First-principles data

Task: estimate the r2SCAN result for Ni4RhSc in F-43m.
Answer: ħω_p (intraband, unscreened) 3.19 eV, energy of the lowest plasmon mode 9.31 eV, quasi-static Q_LSPR (−ε1/ε2) at 633 nm 0.24, percentage of solar radiation absorbed by an opaque slab 36 %, visible light transmission (VLT) through a 10 nm film 19 % and average interband ε₂ between 800 and 2500 nm 58

Task: estimate the r2SCAN result for Ta5Ge3B in P63/mcm.
Answer: ħω_p (intraband, unscreened) 3.72 eV, lowest principal unscreened plasma frequency 3.41 eV, energy of the lowest plasmon mode 21.74 eV, percentage of solar radiation absorbed by an opaque slab 41 %, visible light transmission (VLT) through a 10 nm film 22 % and hyperbolic window width 0.00 eV

Q: What does r2SCAN give for AuCoTe2 in R-3m?
A: The ħω_p (intraband, unscreened) is 1.93 eV, the energy of the lowest plasmon mode is 16.55 eV, the percentage of solar radiation absorbed by an opaque slab is 60 %, the visible light transmission (VLT) through a 10 nm film is 33 %, the hyperbolic window width is 0.00 eV and the average interband ε₂ between 800 and 2500 nm is 5.7.

Q: What does r2SCAN give for Au2BiSn in R-3m?
A: The ħω_p (intraband, unscreened) is 8.55 eV, the lowest principal unscreened plasma frequency is 8.07 eV, the energy of the lowest plasmon mode is 9.78 eV, the quasi-static Q_LSPR (−ε1/ε2) at 633 nm is 1.2, the percentage of solar radiation absorbed by an opaque slab is 15 % and the visible light transmission (VLT) through a 10 nm film is 15 %.

Task: estimate the r2SCAN result for B2HoIr3 in P6/mmm.
Answer: ħω_p (intraband, unscreened) 4.40 eV, lowest principal unscreened plasma frequency 3.34 eV, energy of the lowest plasmon mode 21.94 eV, percentage of solar radiation absorbed by an opaque slab 44 %, visible light transmission (VLT) through a 10 nm film 22 % and hyperbolic window width 0.00 eV

Task: estimate the r2SCAN result for Au3Ca2Sb in Pmm2.
Answer: ħω_p (intraband, unscreened) 5.05 eV, lowest principal unscreened plasma frequency 4.52 eV, energy of the lowest plasmon mode 2.10 eV, spectral width of the transmission window above the plasmon 0.00 eV, quasi-static Q_LSPR (−ε1/ε2) at 633 nm 0.01 and percentage of solar radiation absorbed by an opaque slab 45 %

Task: estimate the r2SCAN result for B4Ta2Zr in Immm.
Answer: ħω_p (intraband, unscreened) 4.14 eV, lowest principal unscreened plasma frequency 3.93 eV, energy of the lowest plasmon mode 22.70 eV, percentage of solar radiation absorbed by an opaque slab 43 %, visible light transmission (VLT) through a 10 nm film 23 % and hyperbolic window width 0.00 eV

Q: What does r2SCAN give for YPt2Al in P63/mmc?
A: The ħω_p (intraband, unscreened) is 4.92 eV, the lowest principal unscreened plasma frequency is 4.37 eV, the energy of the lowest plasmon mode is 13.56 eV, the quasi-static Q_LSPR (−ε1/ε2) at 633 nm is 0.47, the percentage of solar radiation absorbed by an opaque slab is 39 % and the visible light transmission (VLT) through a 10 nm film is 40 %.